DFT results

Within PBEsol on r2SCAN geometries, dissolved Au in NiAl in Pm-3m (rich limits set by the pure elements or spontaneous vacancies, ignoring other compounds) (remark: the same calculation in r2SCAN missed its lab check) is found to have an equilibrium activation energy of diffusion by Al vacancies, from its most stable site (Ni-rich) of 3.23 eV and an equilibrium activation energy of diffusion by Al vacancies, from its most stable site (Al-rich) of 5.48 eV.

Dissolved Zn in TiAl3 in I4/mmm (rich limits set by the pure elements or spontaneous vacancies, ignoring other compounds) was studied in r²SCAN (remark: this method missed its lab check; this route is in doubt), where its equilibrium activation energy of diffusion by Al vacancies, from its most stable site (Ti-rich) equals 2.94 eV and its equilibrium activation energy of diffusion by Al vacancies, from its most stable site (Al-rich) equals 3.51 eV.

Ni dissolved in tetragonal Al2Cu in I4/mcm, no. 140 (element-rich limits at μi = μi(pure element) or where a vacancy formation energy reaches zero, other compounds neglected) was studied in RPBE on r2SCAN geometries (remark: the same calculation in r2SCAN missed its lab check), where its equilibrium activation energy of diffusion by Al vacancies, from its most stable site (Cu-rich) equals 2.56 eV and its equilibrium activation energy of diffusion by Al vacancies, from its most stable site (Al-rich) equals 3.47 eV.